Compound; Symmetry; Case; Functional; Remark; Result
orthorhombic FeNiSnO4; #74; substitutional bismuth on the iron site (Bi_Fe), 1 in 4; optPBE-vdW; -; "spin polarisation near the Fermi level -24.76 %; net spin moment of the cell 4.867 μB; largest spin moment on one atom 3.434 μB"
Sc4SeS3Te2; Cm; -; r²SCAN+rVV10; -; formation energy -1.87 eV/atom
hexagonal Au6AgSn; #187; neutral interstitial silver (Ag_i), 24-atom cell; HSE06; -; density of states within about 0.4 eV of the Fermi level 0.223 states/eV per atom
tetragonal MgLa2P2; #127; (1 0 1) facet, 10.6 Å film; r2SCAN; -; surface energy 1.43 J/m2
ScRh6Ga5; C2/m; Ge substituting for Ga (site 3 of 3), 1 in 15; PBEsol; -; substitution energy 0.77 eV
Fe6Co2PdNi3; P2/m; neutral Ni-on-Fe antisite (next to 2 Co, 4 Fe, 5 Ni and 1 Pd), 24-atom cell; HSEsol; -; "density of states within about 0.4 eV of the Fermi level 0.377 states/eV per atom; spin polarisation near the Fermi level -48.32 %; net spin moment of the cell 46.53 μB; largest spin moment on one atom 3.319 μB"
BGO (BGO); -; -; HSE06; -; formation energy -1.47 eV/atom
trigonal V4CP2N; #164; neutral nitrogen antisite on the phosphorus site (N_P), 32-atom cell, from the pure elements; mBEEF; doubtful: it includes the strain energy of another functional's geometry; formation energy 0.97 eV
tetragonal Cu4ZrS4; #121; (0 0 1) facet, 21.4 Å film; LDA; -; electron affinity 4.65 eV
rhombohedral Sc4Cu2ZnAl; #166; neutral zinc antisite on the copper site (Zn_Cu), 32-atom cell, from the pure elements; PBEsol; -; formation energy -0.32 eV
orthorhombic Cs2Li3GaO4; #72; substitutional nickel on the lithium site (Ni_Li) (site 2 of 2), 1 in 12; r²SCAN+rVV10; -; "net spin moment of the cell 1 μB; largest spin moment on one atom 0.935 μB"
Sr2SnS3; C2/c; (110) surface, 10.8 Å film; mTASK; -; ionization energy 3.80 eV